Formula	Case	Method	Remark	Bader charge of the reacting Ru atom at the transition state [e]	Bader charge of the reacting C atom at the transition state [e]	Bader charge of the reacting H atom at the transition state [e]
clean Ru(0001) surface	reaction Hf(OtBu)4 → C16H35HfO4* + H* (by C-H scission; Hf(OtBu)4 = tetrakis(tert-butoxo)hafnium) at a full inhibitor layer of pyridine (bound by pyridine → pyridine*; 2.5 per nm²), slab cell with a surface area of 1.57 nm²	r2SCAN+rVV10	the inhibitors move aside, over an unknown barrier	0.08	-0.17	-0.01